Simulation summary

- SrTiO$_{3}$ (perovskite, 4 f.u. cell, 1 Zn in place of Ti, 2 La in place of Sr), most stable arrangement identified, P1 cell fully relaxed at 0 GPa: r²SCAN+rVV10 (remark: not checked against measurements) relative contribution of O orbitals to the VB edge 0.73, relative contribution of Zn orbitals to the VB edge 0.22, normalised weight w_Ti at the conduction band edge 0.92, normalised weight w_O at the conduction band edge 0.05
- a vacancy of Ti in amorphous TiB2, mean over sites: DFT-r2SCAN (remark: not checked against measurements; a learned potential made the glass; sites were chosen for an easy hop of the host's atom) energy of formation with respect to bulk Ti 3.34 eV
- one vanadium atom on an unsupported 1H-phase MoSe$_{2}$ monolayer with one selenium vacancy on the upper side, at the energy maximum along the penetration reaction coordinate: r²SCAN+rVV10 out-of-plane position relative to the sheet center plane 0.11 Å, Bader charge on the V atom 1.03 e, m$_{Hirshfeld}$(V) 0.44 μB, net spin moment 1 μB, nearest-neighbor V–Mo distance 2.41 Å, nearest-neighbor V–Se distance 2.46 Å
- amorphous InGaZnO4, Zn atom (bonded to 4 O; 2.45 Å from the defect) at interstitial H (charge +1; as a hydroxyl; nearest metals Zn at 2.5 Å, Zn at 2.5 Å, In at 2.6 Å, Zn at 2.7 Å and Ga at 3.1 Å): DFT-r2SCAN (remark: not checked against measurements; a learned potential made the glass; includes a lasting rearrangement of the glass; without the cell's charged background, about 0.2 eV higher per unit of positive charge; with the core hole its sign may differ) Zn 1s BE shift (initial state only) vs. mean Zn BE of the defect-free film 0.06 eV, initial-state zinc 1s core-electron binding energy minus that of the same atom without the defect -0.07 eV
- aqueous-phase [Co(C$_{4}$H$_{4}$O$_{6}$)(H$_{2}$O)$_{3}$], octahedral, quartet, ligand bound by 1 alcohol OH and 2 carboxyl O, protonated at alcohol O and coordinated alcohol O; ligand, in any protonation state: L-tartrate: ωB97M-V/SMD//B3LYP-D4 with no outer waters IAO net charge q(Co) 1.41 e, intrinsic atomic orbital charge on the L-tartrate ligand -1.67 e, IAO charge per coordinated H2O (avg.) 0.09 e, partial charge on the most positive H atom from intrinsic atomic orbital analysis 0.436 e, spin population at the Co center 2.79
- Cu (space group No. 225), impurity-diffusion jump of one vanadium atom into a neighboring copper vacancy, d = 2.53 Å, Δ(x, y, z) = (0, 0.5, 0.5) in fractional coordinates: DFT-r2SCAN (remark: not checked against measurements; sensitive to the k-points; not relaxed in its magnetic state) energy barrier E$_{b}$ 0.52 eV
- LaAlO$_{3}$ in its perovskite form, (110) epitaxial film at a biaxial misfit strain of 0%, C2/c phase, pseudocubic axes chosen so that a ≤ b: DFT-PBEsol (remark: the same calculation in PBEsol on the r2SCAN+rVV10 structure missed its lab check; its symmetry isn't settled) electronic dielectric constant along a 4.76, ε^∞_bb 4.76, high-frequency dielectric constant along c 4.78
- Ruddlesden-Popper Sr$_{4}$Ti$_{3}$O$_{10}$ with 4 Sr replaced by Ca per 2 formula units, lowest arrangement found, stress-free, space group Aea2, the ideal Ruddlesden-Popper cell's axes a ≤ b, single domain at 0 K and fixed strain: DFT-PBEsol (remark: the same calculation in r2SCAN+rVV10 missed its lab check; the Ruddlesden-Popper cell can't hold tilts that may lower it; the cell is polar, so this may be a frozen ferroelectric's response) smallest eigenvalue of the static dielectric tensor 38.7, second-largest eigenvalue of the total (electronic + ionic) dielectric tensor 115, largest principal static dielectric constant 140
- OsO$_{2}$⁺ formation from gas-phase OsO$_{2}$F (e⁻ + OsO$_{2}$F → OsO$_{2}$⁺ + F + 2e⁻): ωB97M-V//ωB97X-D3(BJ) (remark: not checked against measurements; spin-contaminated) 0 K thermochemical threshold energy 15.01 eV
- monoclinic (P21/c) HfO2 with Ce on 6.25% of the cation sites, clamped to the polar phase's (001) plane at -2% biaxial strain, in its own lowest orientation, one quasi-random Hf30Ce2O64 cell: DFT-r2SCAN (remark: not checked against measurements) ⟨ε^S⟩, static relative permittivity 17.8, static relative permittivity perpendicular to the film plane, strain held fixed, long axis along the normal and twofold axis lying in the plane 15.5, ⟨ε$_{∞}$⟩ 4.71, smallest principal component of the clamped static dielectric tensor 15.1, intermediate principal value of the clamped static dielectric tensor 18.7, maximum principal static dielectric constant, strain-clamped 19.6
- amorphous multicomponent oxide with In, Ga and Zn cations in a mole ratio of 3:1:2, Ga atom (neighbours O at 1.85, 1.86 and 1.90 Å; nearest metal In at 3.03 Å; 1.81 Å from the defect) with the most spin in its sphere at an O vacancy (charge +1; the missing O was bonded to 2 In, 1 Ga and 1 Zn; nearest metals Ga at 1.8 Å, In at 2.2 Å, In at 2.6 Å, Zn at 2.7 Å and Ga at 3.7 Å): HSE06 on r²SCAN geometries (remark: not checked against measurements; a learned potential made the glass; it may ionize in a larger cell; this method's Ga and In couplings were 30 to 70% too small in two measured radicals; the isotropic part lacks core polarization; this form is never the stable one in HSE06) isotropic average Tr(A)/3 of the ⁶⁹Ga hyperfine tensor 2676 MHz, smallest-magnitude principal value of the ⁶⁹Ga hyperfine tensor 2603 MHz, gallium-69 principal hyperfine parameter A of intermediate magnitude 2605 MHz, principal ⁶⁹Ga hyperfine coupling constant of largest magnitude 2821 MHz
- excess Cu atom in non-crystalline TaN, atom relaxed after insertion at the largest voids, unweighted mean over sites: PBEsol on r²SCAN geometries (remark: the same calculation in r2SCAN missed its lab check; a learned potential made the glass; single hops understate the barrier to diffusion) E$_{m}$ of the easiest single hop 1.71 eV, formation energy of the saddle-point configuration of the lowest-barrier hop, with μ_Cu = E(bulk Cu) 2.49 eV
- amorphous HfO$_{2}$ film on amorphous In$_{3}$GaZn$_{2}$O$_{8}$, Hf atom (bonded to 7 O at 2.03 to 2.22 Å; 2.1 Å from the defect's centre; 6.1 Å into the amorphous HfO2 from the interface) at an O vacancy (charge +2; 4.4 Å into the amorphous HfO2 from the interface) in a stack: r²SCAN ΔSCF on HSE06 geometries (remark: atoms' shifts narrowly missed their lab check; one small model of the interface; includes a wider rearrangement of the stack; atoms move off their sites; the defect has rebonded away from its first site; the frozen core made Hf's shifts 21% too large in test molecules) Hf 4f CLS vs. the same atom with the defect absent 0.38 eV
- bare (101) surface of anatase TiO$_{2}$, ordered monolayer of the thiol C12H23F3S (R-SH → RS* + H*, R = 12,12,12-trifluorododecyl, H* on a surface anion), 3.45 molecules per square nanometre, with 2 in the computational cell: rev-vdW-DF2 (remark: protons moved, so the layer isn't quite the equation's product) number of gauche defects in the tails 0 per cell, mean number of adsorbate–substrate bonds 1 per molecule, average S–Ti bond length (molecule–surface) 2.79 Å
- Al$_{3}$Ni (space group No. 62), vacancy-mediated Al self-diffusion jump, Al(4c) → Al(8d) jump, distance 2.78 Å, vector (0.16, 0.19, 0.45) in fractional coordinates: RPBE (remark: not checked against measurements) energy barrier E$_{b}$ 0.44 eV, energy barrier for the reverse jump 0.50 eV
- am-Al$_{2}$O$_{3}$ with a surface OH concentration of 7.2 per nm², O atom (in a molecule with no bond to the surface; bonded to H and O; accepting an H bond from O, donating an H bond to O; one of 2 alike) of intact adsorbed H2O2, adsorbate coverage of 0.90 per nm²: r²SCAN ΔSCF on r²SCAN+rVV10 geometries (remark: not checked against measurements; one small patch, and a learned potential made the glass; the surface is metastable, as it has a lower form) initial-state part of the O 1s shift (relative to O bonded to H and O in gaseous H2O2) -0.26 eV
- Co-doped Σ5 (210)[001] symmetric tilt grain boundary in fcc Rh, substitutional at Rh site, 3.1 solute atoms/nm²: r²SCAN + Landauer transport (remark: this method missed its lab check on pure metals' clean boundaries; what a magnetic solute adds depends strongly on the functional; may not be converged) excess specific resistance relative to the clean boundary 0.126 fΩ m², specific resistance (resistance × area) 0.435 fΩ m², average reflection probability R 50.6 %, Landauer conductance per unit area 1.164 ×10¹⁵ S/m²
- 2H-WS2 (space group P63/mmc), I on S's site: r²SCAN+rVV10 (remark: the spin is unsure) number of unpaired electrons per defect of charge +1 0.0, number of unpaired electrons per defect of charge 0 1, local magnetic moment on the I atom in charge state 0, within its PAW sphere 0.07 μB
- Hf$_{0.5}$Zr$_{0.5}$O$_{2}$ in the tetragonal P42/nmc phase with 12.5% cerium substitution on the cation sublattice, ε$_{xx}$ = ε$_{yy}$ = 0% referred to the polar phase's (001) plane, this phase's own lowest-energy orientation, one SQS realization, Hf$_{14}$Zr$_{14}$Ce$_{4}$O$_{64}$: r²SCAN+rVV10 average volume per cation 34.39 Å³, average biaxial film stress σ$_{f}$ (compressive negative) 1.3 GPa
- As–Sr pair (neutral atoms, isolated), pair energy minus the sum of the isolated-atom energies, lowest state found: scalar-relativistic ωB97M-V (remark: not checked against measurements) pair interaction energy at an interatomic distance of 2.2 Å 0.620 eV, pair interaction energy at an interatomic distance of 2.4 Å -0.227 eV
- gas-phase dissociative ionization e⁻ + GeMe3(OH) → GeMe3 + OH⁺ + 2 e⁻: ωB97M-V//ωB97X-D3(BJ) (remark: not checked against measurements) 0 K thermochemical threshold energy 17.52 eV
- V_O in a-In-Ga-Zn-O (In:Ga:Zn = 2:3:1), E$_{F}$ at CBM, ½O$_{2}$ as reference state, 174-atom structure no. 4: HSE06 (relaxed in HSE06) (remark: a learned potential made the glass; not checked against measurements; corrected for the glass's own relaxation) ΔE$_{f}$ of the most stable configuration among the sites, q = +2 2.47 eV
- 4H-SiC, hydrogen in an interstitial position, 4H polytype, charge 0, spin 1/2, about C3v symmetry, nucleus: Si with 4 C at 1.88 to 1.89 Å, 2.48 Å from the atom with the most spin, mean of 3 alike: DFT-HSE06 (remark: this charge is never the stable one; the isotropic part lacks core polarization) weakest principal silicon-29 hyperfine coupling -14.1 MHz, middle principal silicon-29 HFC value by magnitude -14.4 MHz, ²⁹Si principal hyperfine coupling constant of largest magnitude -18.3 MHz
- excess Au atom in non-crystalline W$_{2}$N, atom relaxed after insertion at the largest voids, unweighted mean over sites: PBEsol on r²SCAN geometries (remark: not checked against measurements; a learned potential made the glass; the glass settled further at some sites) dissolution energy relative to bulk Au 0.13 eV
- Si-terminated TiSi(210) slab (bulk axes b < c < a) with adsorbed cyclic CH$_{2}$CHCHCHCHCH: r²SCAN+rVV10//rev-vdW-DF2 (remark: the same calculation in rev-vdW-DF2 missed its lab check) reaction energy of formation from gaseous CH$_{4}$ and gaseous H$_{2}$ 6.80 eV
- the aqueous cleavage of the Si-H bond of Si(SiH3)3-H (a cluster model of silicon) by HO2⁻ (keeping its O-O bond), 3 further explicit waters, etchant at 1 mol/L, associative path: ωB97M-V/SMD//B3LYP-D4 (remark: this method missed its lab check) electronic energy of the pre-reaction complex with respect to the separated reactants -34.1 kJ/mol, electronic energy change from the separated reactants to the first transition state (forming the Si-O bond) -26.4 kJ/mol, electronic energy of the intermediate (IM, adduct) relative to the separated-reactant asymptote -34.1 kJ/mol, electronic energy at the second saddle point (breaking Si···H bond, transfer of H) with the separated reactants taken as zero 36.7 kJ/mol, ΔE$_{elec}$ of the product complex vs. separated reactants -49.8 kJ/mol
- bare hexagonal La2O3(0001), reaction SiMe3(NMe2) → SiMe3* + NMe2* (dissociative adsorption), periodic surface cell, 1.20 nm²: r²SCAN+rVV10 (remark: not checked against measurements) E$_{ads}$ before reaction (negative = bound) -0.95 eV, reaction energy from separated reactants to product -1.15 eV, product energy referenced to the separated reactants, at the energetically preferred site found -1.20 eV
- N incorporated in place of trivalent Si (bonded to three Si) near the interface of the HfO$_{2}$/Si(001) stack, d = 0.7 Å into Si, interface 2: lower Si(001)/HfO$_{2}$: DFT-r2SCAN (remark: one site in one model; a metastable level in HSE06; its depth differs with its charge; the same calculation in HSE06 missed its lab check) ε(-1/-2) − E$_{VBM}$, Si 0.60 eV
- Mo(110) with a terrace O coverage of 0.9 nm⁻², etch step *MoO + *O → MoO2(g) (the Mo is an adatom, and takes O from the terrace), 1.12 nm^2 surface supercell: RPBE//r²SCAN+rVV10 (remark: not checked against measurements; a higher saddle may lie on the way; its electronic state is in doubt; other bonds change too; the open-shell product is less sure) effective barrier including desorption, defined as the largest rise from any state to a later state 4.82 eV
- Co (0001), bare, tetrakis(dimethylamido)hafnium adsorbed on a full inhibitor layer of (dimethylamino)trimethylsilane (bound by SiMe3(NMe2) → SiC5H14N* + ½ H2; 2.0 per nm²), less one molecule per cell,, simulation cell cross-section 1.47 nm²: transition-state theory on optB88-vdW//r²SCAN+rVV10 (remark: not checked against measurements; with estimated vibrations) Arrhenius activation energy for molecular desorption (250 °C) 1.26 eV, 150 °C rate constant for desorption as the intact molecule, as log10(k/s⁻¹) 4.1, 250 °C rate constant for desorption as the intact molecule, as log10(k/s⁻¹) 7.0, 350 °C rate constant for desorption as the intact molecule, as log10(k/s⁻¹) 8.9
- TaH$_{3}$⁺ formation from gas-phase TaH$_{4}$ (e⁻ + TaH$_{4}$ → TaH$_{3}$⁺ + H + 2e⁻): CCSD(T)//ωB97X-D3(BJ) (remark: not checked against measurements) 0 K thermochemical threshold energy 10.76 eV
- Si, germanium at a substitutional site next to carbon in an interstitial position, charge -1, Cs symmetry, local vibrational mode: the 2nd highest of 2: RPBE at r²SCAN's lattice harmonic vibrational frequency (64-site supercell, single k-point) 825 cm^-1